First-principles data

compound, space group, system, theory, remark, result
Zn4SeS3, P-43m, "Ir on Zn's site, an ordered alloy", r2SCAN, -, "distance from the Ir atom to its nearest neighbour, S (charge +2) 2.28 Å; displacement of the Ir atom from the lattice site (charge +2) 0.12 Å; distance from the Ir atom to its nearest neighbour, S (charge 0) 2.38 Å; displacement of the Ir atom from the lattice site (charge 0) 0.06 Å; distance from the Ir atom to its nearest neighbour, S (charge -1) 2.33 Å; displacement of the Ir atom from the lattice site (charge -1) 0.39 Å"
stibnite (Sb2S3), -, "point defect Ir_Sb, Wyckoff 4c, CN = 5 (S), d_avg = 2.70 Å", r2SCAN+rVV10, this charge state isn't settled, "distance from the Ir atom to its nearest neighbour, S (charge +1) 2.34 Å; displacement of the Ir atom from the lattice site (charge +1) 0.41 Å; distance from the Ir atom to its nearest neighbour, S (charge 0) 2.33 Å; displacement of the Ir atom from the lattice site (charge 0) 0.35 Å; distance from the Ir atom to its nearest neighbour, S (charge -2) 2.34 Å; displacement of the Ir atom from the lattice site (charge -2) 0.37 Å"